[r²SCAN] RbBa2(N3)5 (space group #13): bulk elastic modulus = 33 GPa
[r²SCAN] YTi4Ru5 (space group #123): bulk elastic modulus = 196 GPa